Calculated properties

We ran HSE06 on r²SCAN geometries on an O atom (bonded to 2 In and 2 Zn; 3.61 Å from the defect) at an O vacancy holding one H (charge +1; as H on metal; the missing O was bonded to 1 In and 2 Zn; nearest metals Zn at 1.8 Å, In at 2.2 Å, Zn at 2.3 Å, In at 2.8 Å and Ga at 3.1 Å) in amorphous InGaZnO4 quenched at 270 K/ps (remark: such values missed their lab check; a learned potential made the glass; includes a lasting rearrangement of the glass; the sign means little, as η is near 1) and found that its quadrupole coupling C_Q of ¹⁷O is 4.28 MHz.